r2SCAN meta-GGA gives a (210)-oriented surface of PaTiTc₂ intermetallic (#225) a γ_surf of 1.8 J/m².
r2SCAN meta-GGA gives wurtzite-kesterite ZnCu₂SiS₄ (remark: no self-trapped carrier was found) a self-trapping energy EST of a hole of 0.00 eV.
r2SCAN meta-GGA gives Sc₅SeS₅ (#12) an average surface energy γ_avg of the Wulff particle of 0.59 J/m², a relative area of the most exposed facet family in the Wulff construction of 36 %, an equilibrium crystal shape (ECS) flatness of 1.125, an equilibrium crystal shape (ECS) elongation of 1.04, an ECS sphericity of 0.80 and an E_f of a 5 nm nanoparticle of -2.040 eV per atom.
r2SCAN+U+rVV10 predicts that NiLaB₃O₇ (#67) has a G of 126 GPa and a modulus of elasticity of 315 GPa.
r2SCAN+rVV10 gives a (101̄)-oriented surface of InGa₃N₄ (indium gallium nitride) (#8) (remark: from the mean of two faces 1.0 eV apart) an electron affinity χ from a semilocal functional of 4.28 eV and an IE (semilocal DFT) of 5.66 eV.
r2SCAN+rVV10 gives Tl2ZnGeTe4 (I-42m) a formation energy of the most stable exchange antisite pair of 0.44 eV.
the study of doping limits (r2SCAN, against HSE06's band edges) gives BiAlB₂O₆ (#5) an n-type Fermi-level limit below EC of 1.14 eV.
r2SCAN meta-GGA gives a (112)-oriented surface of MgGa₂SnN₄ (magnesium gallium tin nitride) (#82) (remark: may be polar) a γ_surf of 2.5 J/m².
RPBE predicts that a (010)-oriented surface of BaPd₅Sn₃ intermetallic (#63) has an E_ads(H) from RPBE of 0.20 eV, a DFT-RPBE CO adsorption energy of -1.11 eV and a RPBE adsorption energy of H relative to that of CO of 1.32 eV.
HSE06 hybrid DFT gives calcite-type AlBO₃ a formation energy from the elements of -2.8 eV per atom.
HSE06 hybrid DFT predicts that NaC3ON3 (Pbca) has a calculated band-gap energy of 3.7 eV.
r2SCAN meta-GGA gives a (110)-oriented surface of Mg₃Nb₂O₈ (magnesium niobium oxide) (#15) a VBM depth below vacuum of 7.3 eV.